## Sr₅P₃F [P6₃/mcm, hexagonal]
HSE06 + SOC results
undoped electrical conductivity over relaxation time at 900 K: 0.00071 ×10¹⁸ per Ω m s